First-principles data

HSE06 predicts that In₂Hg₂Cu₂TeS₅ in #1 (remark: doubtful: it includes the strain energy of another functional's geometry) has a mixing energy relative to CuHgInTe₃ and CuHgInS₃ in the Cm structure of 18.75 meV per atom.